As1 F1 Ni2 O4 (space group No. 141), transition: Néel by r2SCAN+U fit to orders, mean field → molecular-field Néel point (fit to ordered spin states) 32 K